monoclinic CaNiP4O12 (No. 15) / r2SCAN+U / density of states effective mass for electrons: 28 m0 / conduction band effective density of states N_c at room temperature: 3.6e+21 cm^-3 / energy separation to the next conduction band of the same spin: 0.10 eV / hole mass: 4.9 m0 / valence-band density-of-states effective mass: 13 m0 / effective density of states in the valence band at room temperature: 1.2e+21 cm^-3